Computed values

PET-OMat-S (machine-learned potential) run on ZrTaSi₄ (space group No. 22) (remark: without LO-TO splitting) finished: highest zone-center phonon frequency = 398 cm⁻¹
r2SCAN meta-GGA run on Na₃NbSe₄ (space group No. 217) (remark: without LO-TO splitting) finished: highest zone-center phonon frequency = 301 cm⁻¹
MACE-MPA-0 (machine-learned potential) run on Mg2ZnS3 (space group P3m1) (remark: without LO-TO splitting) finished: highest zone-center phonon frequency = 367 cm⁻¹
r2SCAN meta-GGA run on Mg₂AgCd (space group No. 225) (remark: without LO-TO splitting) finished: highest zone-center phonon frequency = 225 cm⁻¹